Computed values

PBE0-D3(BJ)//ωB97X-D3(BJ) gives the gas-phase dissociation Mo(CO)5(NMe3) → Mo(CO)4(NMe3) + CO (remark: not checked against measurements) a bond dissociation energy D_0 of 1.57 eV.
RPBE//r2SCAN+rVV10 predicts that the etch step (*Ge)2(*GeBr)GeBr + Br(g) → Ge-Br-Ge, with the radical bridging the two atoms whose bond has parted (Br• breaking the Ge-Ge dimer bond) on Ge(100)-(2×1) passivated with one Br per dimer atom (two per dimer) (1.28 nm^2 surface supercell) (remark: not checked against measurements; without the halogen atom's spin-orbit coupling) has an E(product) − E(separated reactants) of 0.01 eV.
r2SCAN with HSE06 band edges gives a substitutional tantalum impurity at the magnesium site in magnesium aluminate spinel (#227) (remark: spin-orbit coupling matters here, and is left out; less sure for a partly filled d or f shell; the host's gap may be too narrow) a transition level ε(2+/+) measured from the VBM of 4.55 eV, a transition level ε(2+/+) measured down from the CBM of 2.63 eV, a transition level ε(+/0) measured from the VBM of 6.16 eV, a transition level ε(+/0) measured down from the CBM of 1.02 eV, a transition level ε(0/−) measured from the VBM of 6.81 eV and a transition level ε(0/−) measured down from the CBM of 0.37 eV.
r2SCAN gives hexagonal palladium silicide (Pd₂Si) (#189) (Fe₂P-type, uniaxial tension along [0001], other stress components relaxed) (remark: past the first instability in r2SCAN) a shortest Pd–Si bond length at peak stress among bonds present in the unstrained crystal of 2.23 angstrom, a largest separation of initially neighbouring palladium and silicon atoms at the highest stress reached of 3.09 angstrom, a min. Pd-Pd distance at max. stress (neighbors defined at zero strain) of 3.23 angstrom and a max. Pd-Pd interatomic distance at max. stress (zero-strain neighbor list) of 3.24 angstrom.
RPBE//rev-vdW-DF2 gives NbI₅ on Si-terminated NbSi₂(101̄2) with 5.2 I atoms per nm² preadsorbed (cell cross-section 1.53 nm^2) (remark: a rough estimate, and no saddle; the path's top lies elsewhere) a penetration energy of the molecule through the preadsorbed layer vs. gas phase of 3.87 eV.
rev-vdW-DF2 gives solid Fe(C13H9)(C5H5) (C13H9 has SMILES c1ccc2c(c1)cc1cccc[c-]12) (molecular crystal, space group Cmc21, 2 formula units per primitive cell) a mean Fe–C bond distance of 2.045 angstrom, a shortest intermolecular C···H distance of 2.46 angstrom, a nearest C–C distance between neighbouring molecules of 3.47 angstrom and a nearest H–H distance between neighbouring molecules of 2.49 angstrom.
r2SCAN ΔSCF on r2SCAN+rVV10 geometries predicts that a C atom (bonded to 3 H and O; one of 4 alike) of intact adsorbed Ti(OMe)4 on clean CoSi₂(111) surface with Si–Co–Si trilayer termination (adsorbed at a surface density of 0.91 × 10¹⁴ per cm²) (remark: its lab check passed, but had no case like this) has a C 1s BE (vs. E_F, one-point calibration to experiment) of 286.60 eV.
transition-state theory on HSE06-D3(BJ)//r2SCAN+rVV10 predicts that the etch step CH3F(g) → CH3 (on 1 As) + F (on 1 In) (CH3F breaking its C-F bond) on bare InAs(110) slab (supercell cross-section 1.57 nm²) (remark: not checked against measurements) has a common logarithm of the rate in s⁻¹ per empty site for crossing the barrier from the gas at 1 Torr and 25 °C of -6.2, a common logarithm of the rate in s⁻¹ per empty site for crossing the barrier from the gas at 1 Torr and 250 °C of -2.7, a common logarithm of the rate in s⁻¹ per empty site for crossing the barrier from the gas at 1 Torr and 600 °C of -0.7, a log base 10 of the per-second reaction rate constant of the adsorbed species at 25 °C of -2.8, a log base 10 of the per-second reaction rate constant of the adsorbed species at 250 °C of 3.0 and a log base 10 of the per-second reaction rate constant of the adsorbed species at 600 °C of 6.2.
r2SCAN gives a substitutional zinc impurity at the gallium site paired with a hydrogen interstitial defect in zincblende gallium antimonide (charge 0, C3v symmetry, local vibrational mode: the 2nd highest of 2, a bend or wag of H across its bonds to Sb and Zn, 2-fold degenerate) (remark: less sure, as it changed much with one k-point) a mode frequency (harmonic) of 302 cm-1.
HISS gives an aluminum–nitrogen divacancy in wurtzite aluminum nitride (#186) (spin-polarized, total moment 1 μB at charge state -1 and 0 μB at charge state -2) (remark: a lower electronic state was found; such barriers missed their lab check, and real ones can be far lower) a classical electron-capture energy barrier from the crossing of the configuration-coordinate curves, initial charge -1 of 1.00 eV, a ΔE_b for e⁻ capture (Marcus), initial charge state -1 of 1.02 eV and a ΔE_b for h⁺ capture (Marcus), initial charge state -2 of 0.67 eV.
ωB97X-D3(BJ) predicts that the transition state of the gas-phase ligand exchange RuHF4 + SiH4 → RuH2F3 + SiH3F (doublet path) (remark: spin-contaminated) has a length of the breaking Ru–F bond of 1.97 angstrom, a bond order (Mayer) of the Ru–F bond undergoing cleavage of 0.52, a length of the breaking Si–H bond of 1.62 angstrom, a bond order (Mayer) of the Si–H bond undergoing cleavage of 0.49, a r_Ru–H (forming bond) of 1.79 angstrom and a Ru–H Mayer bond order (forming bond) of 0.46.
r2SCAN gives a substitutional phosphorus impurity at the silicon site in sinoite (disilicon dinitride oxide) (spin-polarized, total moment 0 μB at charge state +1 and 1 μB at charge state 0) (remark: one charge is never the lowest (negative U); this method missed its lab check) a transition level ε(+/0) measured from the VBM of 4.61 eV and a transition level ε(+/0) measured down from the CBM of 1.02 eV.
r2SCAN on r2SCAN+rVV10 geometries predicts that one Ar atom in amorphous LaAlO3 (at one cell's bottleneck, in a ring of 5 Al and 5 O atoms, centred 1.63 Å from the nearest atom of the undisturbed glass, closest contact Ar to O 2.51 Å) (remark: not checked against measurements; a learned potential made the glass; bonds of the glass change; one of the path's saddles is unconfirmed, so the barrier may be too low) has a percolation barrier for permeation through the glass, measured from the free gas of 3.61 eV and a diffusion activation energy E_D (maximum along the most favourable pathway through the glass, measured from the most stable site) of 2.80 eV.
PBEsol predicts that the band of the bend of OH bonded to three La (the 3rd highest in wavenumber of 3 such; 2 modes per cell) at the reacting site after the step O-HfCl3* + H2O → O-HfCl2(OH)* + HCl (earlier: HfCl4 binds at O-H and loses Cl as HCl) on hydroxylated hexagonal La2O3(0001), with 10.0 OH per nm² (1.2 nm² cell) (remark: not checked against measurements; one of several forms of this termination; the product may have lower forms; less sure, as it couples to atoms that were held) has a per-cell infrared absorption intensity for light polarized normal to the surface of 13 km/mol.
HSE06 on r2SCAN geometries gives an O atom (bonded to 4 In; 3.31 Å from the defect) at interstitial H (charge -1; as a hydroxyl; nearest metals Ga at 2.3 Å, Ga at 2.4 Å, In at 2.8 Å, In at 3.0 Å and In at 3.1 Å) in amorphous In-Ga oxide (In:Ga = 3:1) (remark: such values missed their lab check; a learned potential made the glass; it may ionize in a larger cell; metals trap two of the electrons, and in HSE06 such forms are almost never as stable as charge +1) a ¹⁷O quadrupolar coupling constant C_Q of -2.31 MHz.
LDA predicts that vacancy-compensated Lu-doped Pca2₁ ZrO₂, Lu on 6.25% of cation sites and vacancies on 1.56% of O sites ((111) film, +2% biaxial strain, Zr₃₀Lu₂O₆₃ SQS cell, homogeneous polarization switching with polar and spacer layers interchanged) (remark: the same calculation in r2SCAN+rVV10 missed its lab check; real films switch at far lower fields) has an intrinsic coercive field from the maximum slope of the switching path, forward of 5.1 MV/cm and a backward intrinsic coercive field (maximum-slope estimate from the switching path) of 4.5 MV/cm.